Calculated properties

r²SCAN run on spinel AgCr4InS8, absolute temperature 300 K finished: heat-carrier mean free path (median) = 150 nm, thermal-conductivity-weighted median phonon group velocity = 2.6 km s⁻¹, median heat-carrier lifetime = 59 ps
r²SCAN run on wurtzite-derived CdGeN2, absolute temperature 600 K finished: heat-carrier mean free path (median) = 200 nm, thermal-conductivity-weighted median phonon group velocity = 3.1 km s⁻¹, median heat-carrier lifetime = 49 ps
r²SCAN+rVV10 run on AsInS (P21/m), absolute temperature 300 K finished: heat-carrier mean free path (median) = 4.3 nm, thermal-conductivity-weighted median phonon group velocity = 2.0 km s⁻¹, median heat-carrier lifetime = 2.2 ps
r²SCAN run on Ge2O5Sr (Cmce), absolute temperature 300 K finished: heat-carrier mean free path (median) = 5.6 nm, thermal-conductivity-weighted median phonon group velocity = 2.7 km s⁻¹, median heat-carrier lifetime = 2.4 ps